First-principles data

## sodium metavanadate (space group R3c)
r2SCAN results
D_calc: 3.78 g/cm³
energy relative to competing phases: 64 meV/atom
cohesive energy Ec: 5.29 eV/atom
lab value: NaVO3 (β, metamunirite, Pnma): density = 2.877 g/cm³ (synthetic, specific gravity)

## Rb7Se8Th2 (space group P-1)
r2SCAN results
D_calc: 4.24 g/cm³
energy relative to competing phases: 45 meV/atom
cohesive energy Ec: 3.80 eV/atom